DFT results

Pt6CuSb (space group P4/mmm, #123), P4/mmm order with 33% unlike pairs; r2SCAN+SOC; volume 15.5 Å³ per atom
CsGaSe2 (space group C2/c, #15); DFT (PBEsol) (remark: without LO-TO splitting); highest zone-center phonon frequency 283 cm⁻¹